[DD-PBE0 on HSE06 geometries] wurtzite aluminum nitride, Al-site Hf complexed with a vacant N site, charge +1, spin 1/2, about Cs symmetry, nucleus: Al with 3 N at 1.88 to 1.91 Å, 3.01 Å from the atom with the most spin, mean of 2 alike (remark: the isotropic part lacks core polarization): isotropic ²⁷Al HFCC = 143 MHz, ²⁷Al anisotropic hyperfine constant b (A∥ = a + 2b) = 13.6 MHz
[ωB97M-V//ωB97X-D3(BJ)] the product complex of the gas-phase ligand exchange MoBr4 + Al(CH3)3 → Mo(CH3)Br3 + Al(CH3)2Br, triplet (remark: not checked against measurements): enthalpy minus the summed enthalpies of the isolated reactants, all at 298 K = -136.0 kJ/mol
[r2SCAN+rVV10] single Ge adatom on the Ta(110) surface (remark: this method missed its lab check on barriers): ΔE_hop, easy direction = 0.664 eV
[PBEsol on r2SCAN+rVV10 geometries] (111)-oriented polar orthorhombic ZrO₂ (space group Pca2_1) between short-circuited (0001)-oriented ruthenium electrodes, 6 cation planes thick, hcp Ru strained to fit the film, abrupt single-domain model, polarization counted from cubic fluorite, with 1/2 O removed and 1/2 N added for each outermost cation at its top interface (remark: not checked against measurements): shift in the average of the top and bottom electron barriers on switching the polarization from down to up = -0.16 eV, areal energy difference ΔE/A (polarised up minus polarised down) = -0.24 J/m2
[LAK ΔSCF on r2SCAN geometries] amorphous 2:1:3 indium-gallium-zinc oxide, Zn atom (neighbours O at 1.88, 2.00 and 2.08 Å; H at 1.62 Å; nearest metal In at 2.82 Å; 1.62 Å from the defect) at interstitial H (charge -1; as H on metal; nearest metals Zn at 1.6 Å, In at 1.9 Å, Zn at 2.4 Å, Zn at 2.5 Å and Ga at 2.9 Å) (remark: not checked against measurements; a learned potential made the glass; usually not the lowest form at this charge; without the cell's charged background, about 0.2 eV higher per unit of positive charge): Zn 2p chemical shift in binding energy, referenced to the average of all Zn sites in the defect-free film = 0.33 eV
[PBEsol (partly with r2SCAN force constants) + T-matrix and Boltzmann transport] zinc-blende boron phosphide, P-site H, charge state -1, 1 unpaired electron, off-center H, free-carrier scattering neglected (remark: the same calculation in r2SCAN missed its lab check on dopants that give free carriers; leaves out scattering by the defect's spin or reorientation; from a small supercell, whose images affect the defect strongly): n_defect for a 10% reduction in κL at 300 K = 1.1e+18 per cm³, n_defect for a 50% reduction in κL at 300 K = 1.9e+19 per cm³
[RPBE//rev-vdW-DF2] the reaction SiBr3N(CH3)2* → SiBr2N(CH3)2* + Br* on Si/Ti-terminated C54-TiSi2(131) (axes a < b < c) (remark: not checked against measurements; a bond is so stretched that an adsorbate may be little more than its pieces): ΔEr (each adsorbed species calculated separately) = -2.17 eV
[PBEsol on HSE06 geometries] zinc-blende SiGe in F4̄3m, No. 216, Si-site Ga complexed with a vacant Si site, an ordered alloy, charge 0, spin 1/2, about C1 symmetry, nucleus: Si with 4 Ge at 2.39 to 2.43 Å, 5.95 Å from the atom with the most spin (remark: the isotropic part lacks core polarization): isotropic hyperfine constant a(²⁹Si) = -19.8 MHz, silicon-29 dipolar hyperfine coupling constant (A∥ − A_iso)/2 = -4.73 MHz
[HSE06 on r2SCAN geometries] amorphous In-Ga-O with In:Ga = 3:1, O atom (bonded to 2 In and 1 Ga; 3.89 Å from the defect) at an O vacancy (charge +2; the missing O was bonded to 2 In and 2 Ga; nearest metals Ga at 2.3 Å, In at 2.3 Å, Ga at 2.4 Å, In at 2.6 Å and Ga at 3.4 Å) (remark: such values missed their lab check; a learned potential made the glass; includes a lasting rearrangement of the glass): ¹⁷O quadrupole coupling constant (C_Q) = 5.35 MHz
[r2SCAN+rVV10] RuAl(110) with 1.0 Br per nm² on its terrace, etch step *RuBr + *Br → RuBr2(g) (the Ru is an adatom, and takes Br from the terrace), 1.00 nm² cell (remark: r2SCAN+rVV10's magnetism here may be an artefact): ΔZPE‡ = 0.00 eV
[r2SCAN] an O vacancy with added F near the interface of orthorhombic Hf0.5Zr0.5O2(100) on amorphous SiO2, 5.7 Å into the amorphous SiO2 from interface 1 (remark: one site in one model; includes a wider rearrangement of the stack; not checked against measurements): binding energy (positive if bound) relative to interstitial F 5.9 Å into the amorphous SiO2 (Fermi level at the VBM of orthorhombic Hf0.5Zr0.5O2) = 2.86 eV, binding energy (positive if bound) relative to interstitial F 5.9 Å into the amorphous SiO2 (Fermi level at mid-gap of orthorhombic Hf0.5Zr0.5O2) = 2.86 eV
[r2SCAN] zinc-blende GaP in F-43m, Sb on Ga's site, net spin 0 μB at charge 0 and 1 μB at charge -1 (remark: one charge would lose its carrier to a band; from an extrapolated curve; such barriers missed their lab check, and real ones can be far lower): Eb (Marcus), electron capture, q = 0 = 0.07 eV
[harmonic transition-state theory on rev-vdW-DF2] the reaction Rh(MeCp)(chd)* + O* → Rh(chd)* + cyclo[C(CH3)(O)CHCHCHCH]* on Rh(111) precovered with 7.6 O per nm², 1.57 nm² cell, chd: 1,3-cyclohexadiene (remark: this method missed its lab check on clean surfaces' barriers; includes a transfer of charge that depends on the cell, and is probably overstated; the layer has a lower arrangement that the search missed; the barrier may be too high, as the path starts above the reactants' lowest state; the layer rearranges into a higher form than its reference, and a lower one may exist; the search may have missed a lower arrangement of the layer; the path may rise further; only an estimate, as no saddle converged; may be too fast, as any rise to the separated fragments isn't counted): log10(kf/s⁻¹) at 200 °C, per site at unit coverages = -7.9, log10(kf/s⁻¹) at 300 °C, per site at unit coverages = -4.6, log10(kf/s⁻¹) at 400 °C, per site at unit coverages = -2.2
[r2SCAN] molybdenum (Mo) in Im3̄m, No. 229, ordered alloy with Rh substituting for 1 of 16 Mo atoms, charge-neutral Mo₁₅Rh cell with Pm-3m symmetry, uniaxial tensile loading along [100], all other stress components relaxed to zero: ε_trans along [010] at ε_axial = +1% = -0.3 %, ε_trans along [010] at ε_axial = +2.5% = -0.7 %, ε_trans along [010] at ε_axial = +5% = -1.3 %, ε_trans along [010] at ε_axial = +7.5% = -2.0 %, ε_trans along [010] at ε_axial = +10% = -2.8 %, ε_trans along [010] at ε_axial = +11.2% = -3.2 %
[rev-vdW-DF2] CH₃OH(ads) → CH₃O(ads) + H(ads) on Ru(0001) at a C₂H₅ precoverage of 5.9 nm⁻², supercell area of 1.02 nm²: O-H bond length in the transition state (breaking bond) = 1.42 Å, magnitude of the imaginary frequency at the transition state in the rigid-slab approximation = 1114 1/cm, Bader charge on the adsorbate in the transition state (net) = -0.40 e, ZPE correction to the forward barrier = -0.20 eV
[r2SCAN on HSE06 geometries] ZrSiO4 in I41/amd, Al on Si's site next to Al on Si's site, charge -1, spin 1/2, about Cs symmetry, nucleus: Al with 4 O at 1.70 to 1.81 Å, part of the defect, 1.81 Å from the atom with the most spin (remark: this charge is never the stable one; the isotropic part lacks core polarization): isotropic ²⁷Al HFCC = -21.6 MHz, ²⁷Al anisotropic hyperfine constant b (A∥ = a + 2b) = 1.03 MHz
[RPBE//rev-vdW-DF2] reaction MoCl₄* + H* -> MoCl₃* + HCl* on silicon-terminated Mo₃Si(110) precovered with 14.8 H/nm², supercell area of 1.35 nm² (remark: the layer rearranges into a higher form than its reference, and a lower one may exist; the clean surface's value is doubtful; the barrier may be too low, as DFT didn't follow the whole path; only an estimate, as no saddle converged): transition-state destabilization relative to the clean surface, both energies referenced to the gas (positive = less stable) = 1.68 eV
[RPBE//r2SCAN+rVV10] initially bare Au(100), after adsorbing 3.0 I per nm², reaction HI(g) → I(surface) + 1/2 H2(g), 1.34 nm² cell (remark: r2SCAN+rVV10 missed its lab check): ΔEr averaged over coverage from 0 to this value = -0.68 eV
[r2SCAN+rVV10] a-SiO₂ surface with an areal OH density of 4.1 × 10¹⁴ cm⁻², reaction O-H* + O-Pd(acac)* → (O)2Pd* + Hacac (later ligand exchange; following O-H* + Pd(acac)2 → O-Pd(acac)* + Hacac; the grafted Pd is bonded to one O and one OH of the surface), cell area 1.45 nm² (remark: not checked against measurements; may be largely strain; one patch of a glass that a learned potential made; the initial surface has a lower form): ΔE_rxn (to separated products) = 3.50 eV, ΔEr to the adsorbed state, before desorption = 0.72 eV
[r2SCAN with HSE06 band edges] InAl₃P₄ in P4̄3m, No. 215, P-site I, ordered phase of the alloy (remark: a further charge may be stable): max. stable charge state q = 2 e, minimum stable charge q_min = 0.00 e
[HSE06-D3(BJ)//r2SCAN+rVV10 with a ωB97M-V cluster correction] β-Si₃N₄(0001) with a mixed termination of 6.0 NH and 6.0 F per nm², etch step (*N)2(*NH)SiF + FNO(g) → (*N)2SiF2 + *NH(NO) (FNO breaking the Si-N back bond (to *NH)), cell area 1.50 nm² (remark: not checked against measurements): energy of adsorption before reaction (negative = favourable) = -0.26 eV, energy change on forming the product from the separated reactants = 0.79 eV
[LDA on r2SCAN+rVV10 geometries] (0001)-oriented wurtzite ZnO between short-circuited titanium-terminated TiN(111) electrodes, B1-phase TiN strained in plane to the film's lattice parameters, 8 cation layers in the film, monodomain (remark: not checked against measurements; an interface reacted; sensitive to the k-mesh; carriers spilled into the film in r2SCAN+rVV10, so barriers and fields reflect a pinned band edge, not the interface): Ez in the film (+z along the out-of-plane polarization) = 2.3 MV/cm
[HISS] O dangling bond (backed by two Al) near the interface of amorphous Al₂O₃ on monolayer MoS₂, 2.1 Å into the amorphous Al2O3 from interface 2, total charge 0, reaction: O-H → bare O + H on a nearby anion (remark: one path at one site in one model; not checked against measurements): energy of the initial state relative to the neutral passivated site alone = 0.03 eV, energy of the transition state relative to the neutral passivated site alone = 1.55 eV, energy of the final state relative to the neutral passivated site alone = 1.06 eV
[r2SCAN+rVV10//rev-vdW-DF2] SiH₂I₂ on NbSi₂(101̄2) with Si termination and an Cl precoverage of 9.1 per nm², supercell area of 1.53 nm² (remark: the same calculation in rev-vdW-DF2 missed its lab check on clean surfaces; the surface itself rearranges; the layer rearranges into a lower form than its reference; it may split as it lands; an adsorbate has partly split; an adsorbed state may be short-lived; the layer has a lower arrangement that the search missed; the search may have missed a lower arrangement of the layer; may include a further rebuilding of the surface; it binds differently on the clean surface): shift in adsorption energy vs. the clean surface (positive if weaker) = 1.21 eV